Computed values

| compound | space group | system | functional | remark | substitution energy [eV] |
|---|---|---|---|---|---|
| K$_{3}$N | P6$_{3}$/mcm | P-on-N substitution, 1 in 6 | DFT-PBEsol | - | -1.75 |
| VBiMnO$_{5}$ | P1 | Cr-on-Mn substitution, 1 in 4 | DFT-r2SCAN | doubtful: the cell isn't fully relaxed | 0.27 |
| CuZrGe | I4/mmm | Si-on-Ge substitution, 1 in 10 | DFT-r2SCAN | - | -0.17 |
| Sn$_{2}$Cd$_{3}$MgO$_{8}$ | Imm2 | In-on-Sn substitution, 1 in 4 | DFT-PBEsol | - | 1.79 |
| delafossite InAgO$_{2}$ | R-3m | Sc-on-Ag substitution, 1 in 7 | WC | doubtful: it includes the strain energy of another functional's geometry | -2.94 |
| Cu3Au-type Cu$_{3}$Pd | - | Ta-on-Pd substitution, 1 in 8 | DFT-PBEsol | - | 1.24 |
| Mg2Pd5Al | Pbam | Pb substituting for Mg, 1 in 8 | DFT-PBEsol | - | 1.39 |
| VRh3 | Pm-3m | Fe substituting for V, 1 in 8 | DFT-PBEsol | - | 1.40 |
| Al$_{4}$CoIr$_{2}$La | R-3m | Rh-on-Ir substitution, 1 in 8 | PET-OMat-S (machine-learned potential) | - | -0.02 |
| BiLa$_{2}$Te | R-3m | P-on-Te substitution, 1 in 7 | MS-PBEl | doubtful: it includes the strain energy of another functional's geometry | 0.11 |
| Hf2Ru6B | Fm-3m | Ga substituting for B, 1 in 4 | MACE-MPA-0 (machine-learned potential) | - | 3.49 |
| AgPt$_{5}$Si | P4/mmm | Ga-on-Si substitution, 1 in 4 | rMS-RPBEl | doubtful: it includes the strain energy of another functional's geometry | 1.22 |
| InAuHf | F-43m | Cd-on-Au substitution, 1 in 16 | PET-OMat-S (machine-learned potential) | - | 2.09 |
| SnO2 | - | Sb substituting for Sn in a sheet, 1 in 12 | r2SCAN+D3(BJ) | doubtful: it includes the strain energy of another functional's geometry | 1.92 |
| Sn$_{2}$Zn$_{2}$NaK$_{3}$ | Pm | Ca-on-K substitution (site 3 of 3), 1 in 12 | PET-OMat-S (machine-learned potential) | - | -0.14 |
| NiMgP | P6$_{3}$/mmc | Te-on-P substitution, 1 in 8 | mBEEF | - | 0.81 |
| Ga$_{3}$Fe | P4$_{2}$/mnm | Hf-on-Ga substitution (2-fold site), 1 in 24 | r2SCAN+rVV10 | doubtful | 0.53 |
| Ta$_{2}$Zr | P6$_{3}$/mmc | Hf-on-Ta substitution (6-fold site), 1 in 24 | r2SCAN+D3(BJ) | doubtful: it includes the strain energy of another functional's geometry | 0.56 |
| cubic V$_{2}$ZrO$_{7}$ | Pa-3 | Ti-on-Zr substitution, 1 in 4 | DFT-r2SCAN | - | 1.47 |
| Ga$_{3}$InAs$_{2}$Sb$_{2}$ | C2 | Ti-on-In substitution, 1 in 4 | r2SCAN+rVV10 | doubtful: it includes the strain energy of another functional's geometry | 0.47 |
| Sn$_{5}$Ge$_{3}$Si$_{4}$ | Pm | In-on-Sn substitution (site 5 of 5), 1 in 10 | DFT-r2SCAN | - | 0.04 |
| YPdAs | P4/nmm | Sb substituting for As, 1 in 8 | rev-vdW-DF2 | doubtful: it includes the strain energy of another functional's geometry | 0.65 |
| Ca2Zn2Bi3 | P-1 | In substituting for Bi (next to 1 Bi, 6 Ca and 1 Zn), 1 in 12 | DFT-HSE06 | - | 0.78 |
| Ba3SiCl2 | Immm | Te substituting for Cl, 1 in 10 | DFT-HSE06 | doubtful: it includes the strain energy of another functional's geometry | 0.85 |
| α2-AlTi$_{3}$ | - | W-on-Ti substitution, 1 in 18 | DFT-HSE06 | doubtful: it includes the strain energy of another functional's geometry | 0.44 |
| Ga$_{4}$NPAs$_{2}$ | Pmm2 | O-on-N substitution, 1 in 4 | DFT-r2SCAN | - | -2.19 |
| Nb3Ir | Pm-3n | Re substituting for Nb, 1 in 24 | r2SCAN+rVV10 | - | 0.54 |
| TaSi2 | P3112 | Ru substituting for Si, 1 in 18 | r2SCAN+SOC | - | 1.56 |
| L12 Cu$_{3}$Au | Pm-3m | In-on-Au substitution, 1 in 8 | DFT-PBEsol | doubtful | 0.38 |
| AlCd$_{2}$LiSe$_{4}$ | I-4 | Sn-on-Al substitution, 1 in 5 | r2SCAN+rVV10 | - | 2.43 |
| TiSi$_{4}$C$_{5}$ | Imm2 | Ge-on-C substitution (next to 4 Si), 1 in 25 | DFT-HSE06 | doubtful: the cell isn't fully relaxed | 3.40 |
| Nb2MoNi | P4/mmm | V substituting for Nb, 1 in 16 | DFT-r2SCAN | doubtful: the result may have an error that comes from the set-up or the analysis | -0.20 |